Calculated properties

Sr7Ca2 in P-62m / r2SCAN / V/N: 53.9 Å^3/atom
NiLaPH₂ in P6₃/mmc, hexagonal / r2SCAN / V/N: 12.4 Å^3/atom